| formula | space group | system | method | remark | result |
|---|---|---|---|---|---|
| CaNiN | P42/mmc | (001) surface, another cut, no spin | DFT (r2SCAN) | - | surface energy 1.79 J/m2 |
| Ca4PrTb3Al4Te16 | P1 | - | hybrid DFT (HSE06) | 4f levels left out | calculated least direct gap 2.00 eV; calculated band gap with spin-orbit coupling 1.65 eV |
| Cd2TiO4 | Pnma | - | DFT (r2SCAN) | - | formation energy -2.12 eV/atom |
| lithium borocarbide | P63/mmc | start: r²SCAN | GW (G0W0 from r2SCAN) | - | calculated band gap 1.72 eV |
| MgCoAlO4 | P4122 | (110) surface, no spin | DFT (r2SCAN) | - | surface energy 1.51 J/m2 |
| RbThSnP3 | Cmcm | - | r2SCAN+rVV10 | - | shear modulus 14 GPa; Young's modulus 36 GPa |
| Mg7Zn2As2Te6 | P-4m2 | - | r2SCAN+rVV10 | - | formation energy -0.80 eV/atom |
| realgar (arsenic(II) sulfide) | - | - | r2SCAN, over all directions | - | electron effective mass 0.97 m_e |
| (NH4)3CsSn4F12 | P1 | - | DFT (r2SCAN) | - | volume 13.5 Å³/atom |
| AgBe2AlS4 | I-4 | - | DFT (r2SCAN) | - | density 3.34 g/cm³; energy above competing phases 63 meV/atom; cohesive energy 4.24 eV/atom |
| 27H-silicon carbide | - | - | DD-r2SCANH | - | excess of the least direct gap over the band gap by DD-r2SCANH 1.73 eV |
| HoCoGe2 | Cmcm | - | DFT (r2SCAN) | 4f moments left out | magnetic moment 0.00 μB/atom |
| (0001)-oriented GaSnS3Cl surface | R-3 | - | r2SCAN+rVV10 | - | semilocal ionisation energy 8.05 eV; semilocal electron affinity 5.97 eV |
| Cu16Zn8Sn8OTe7Se24 | P1 | - | HSEsol | - | density 5.81 g/cm³ |
| CaSmSi2 | Pmmn | (001) surface | DFT (r2SCAN) | - | surface energy 0.57 J/m2 |
| Sc4N3H3 | C2/m | - | DFT (r2SCAN) | - | formation energy -1.38 eV/atom |